DFT results

With DFT (r2SCAN), we obtain for Pt4Sr3Ge4 (Immm, #71) a visible light transmittance of a 10 nm film of 41 %.

With DFT (r2SCAN), we obtain for AlLuB4 (Cmmm, #65) a visible light transmittance of a 10 nm film of 35 %.